Calculated properties

When NbKRbCl6 (P-31c) is calculated with r²SCAN+rVV10, the hole eff. mass (ab plane) is 11 m_0 and the hole effective mass along c is 7.3 m_0.

When PaHgBaCl6 (P-31c) is calculated with r²SCAN+rVV10, the Ba 5p electron count per atom (filled states) is 6.0, the occupied Ba 5p band center relative to the valence band maximum is -13.61 eV, the Hg 5d electron count per atom (filled states) is 10, the occupied Hg 5d band center relative to the valence band maximum is -4.90 eV, the Pa 6d electron count per atom (filled states) is 2.1 and the Pa 5f electron count per atom (filled states) is 1.8.

We ran r²SCAN+rVV10 on ScLa2Tl3Te6 (C2/m) and found that its Tl 6s electron count per atom (filled states) is 1.9, its occupied Tl 6s band center relative to the valence band maximum is -5.21 eV, its Tl 6p electron count per atom (filled states) is 1.0, its La 5d electron count per atom (filled states) is 1.8, its La 4f electron count per atom (filled states) is 0.2 and its occupied La 4f band center relative to the valence band maximum is -1.72 eV.

When GaMg2SrSi (I4mm) is calculated with r2SCAN, the Bader partial charge averaged over Sr sites is 1.36 e, the Bader partial charge averaged over Mg sites is 1.43 e, the Bader partial charge averaged over Ga sites is -2.00 e and the Bader partial charge averaged over Si sites is -2.23 e.

When PbMgEu (Pnma) is calculated with r2SCAN, the Mg–Pb nearest-neighbor distance is 2.96 Å and the Eu–Pb nearest-neighbor distance is 3.38 Å.

We ran r²SCAN shifted to the HSE06 gap on TcY3Na3O8 (R-3m) and found that its ordinary refractive index at 589 nm is 1.94 and its c-axis refractive index at 589 nm is 1.79.

We ran r2SCAN on Sr2Hg(BO3)2 (C2/m) and found that its B–O nearest-neighbor distance is 1.35 Å, its Hg–O nearest-neighbor distance is 2.28 Å and its Sr–O nearest-neighbor distance is 2.60 Å.

When SnHgYb (P63mc) is calculated with r2SCAN, the unscreened Drude plasma energy is 2.24 eV, the minimum unscreened plasma energy over polarizations is 1.53 eV, the percentage of solar radiation absorbed by an opaque slab is 45 %, the luminous transmittance of a 10 nm thick film is 11 % and the ⟨ε2^inter⟩ (800–2500 nm) is 25.

We ran r2SCAN on Sr2CaPt2 (Immm) and found that its volume per atom is 27.8 Å³ per atom.

We ran r2SCAN on AlNbHf2 (P4/mmm) and found that its volume per atom is 19.3 Å³ per atom.

When Sn3Pt2RhLa3 (P-62m) is calculated with r2SCAN, the C11 is 155 GPa, the C12 is 58.8 GPa, the C13 is 79.9 GPa, the C33 is 169 GPa and the C44 is 52.1 GPa.

We ran r2SCAN on AlZn2Mo (P4/mmm) and found that its Mo–Al nearest-neighbor distance is 2.66 Å and its closest Zn–Zn contact distance is 2.66 Å.

When BeAgTlBr4 (P21/m) is calculated with r²SCAN+rVV10, the Bader partial charge averaged over Tl sites is 0.73 e, the Bader partial charge averaged over Ag sites is 0.54 e, the Bader partial charge averaged over Be sites is 1.69 e and the Bader partial charge averaged over Br sites is -0.74 e.

We ran r²SCAN shifted to the HSE06 gap + SOC on Bi2CaSrCs2 (P-4m2) and found that its calculated offset of the absorption onset above the band gap is 0.31 eV, its direct absorption onset at α = 10 μm⁻¹ is 2.00 eV, its direct absorption coefficient at 589 nm is 13 per μm and its theoretical maximum power conversion efficiency of a 0.5 μm thick solar cell from direct absorption is 24.5 %.

When MgInPuCl6 (P-31c) is calculated with r²SCAN+rVV10, the energy above the convex hull is 64 meV atom⁻¹, the cohesive energy per atom is 3.81 eV atom⁻¹, the calculated density is 3.71 g/cm³ and the DFT+SOC formation energy is -2.010 eV atom⁻¹.

When elpasolite GaKRb2F6 is calculated with r2SCAN, the C11 is 93.3 GPa, the C12 is 18.5 GPa and the C44 is 11.8 GPa.

We ran r²SCAN+rVV10 on HfTl2I5Br (I4mm) and found that its Hf–Br nearest-neighbor distance is 2.56 Å, its Hf–I nearest-neighbor distance is 2.81 Å and its Tl–I nearest-neighbor distance is 3.63 Å.

We ran r2SCAN on Ga3FeSr (Pm-3m) and found that its partial DOS of Sr 4d states at EF per eV and Sr atom is 0.66, its partial DOS of Fe 3d states at EF per eV and Fe atom is 0.77, its partial DOS of Ga 4s states at EF per eV and Ga atom is 0.016 and its partial DOS of Ga 4p states at EF per eV and Ga atom is 0.25.

When the 99Ru Mössbauer spectrum of Tl2BaRuF8 (P2/m) is calculated with r2SCAN, the Ru isomer shift relative to Ru metal is -0.34 mm/s, the e²qQ for Ru is 1.19 mm/s, the principal EFG component Vzz at the Ru site is 15.4 ×10²¹ V/m² and the asymmetry parameter η of the Ru EFG tensor is 0.25.

We ran r²SCAN+rVV10 on FeMnCuTe3 (P21/m) and found that its Bader partial charge averaged over Cu sites is 0.16 e, its Bader partial charge averaged over Mn sites is 0.84 e, its Bader partial charge averaged over Fe sites is 0.38 e and its Bader partial charge averaged over Te sites is -0.46 e.

We ran r²SCAN+rVV10 on Ce2USe5 (Pnma) and found that its saturation magnetic polarisation Js is 0.23 T.

When SnInSe (P-3m1) is calculated with r²SCAN+rVV10, the interband imaginary permittivity ε″ at 3 eV is 12 and the interband imaginary permittivity ε″ at 5 eV is 11.

When Ba2PuO10P2 (C2/m) is calculated with r²SCAN+U, the volume per atom is 15.6 Å³ per atom.

When V3CrMg2O8 (R-3) is calculated with r²SCAN+U, the Mg–O nearest-neighbor distance is 1.96 Å, the Cr–O nearest-neighbor distance is 2.00 Å and the V–O nearest-neighbor distance is 2.00 Å.